First-principles data

LaPdMnGe$_2$ (space group #119), +2% (110) biaxial strain by r2SCAN meta-GGA => strain perpendicular to the (110) plane -1.601 %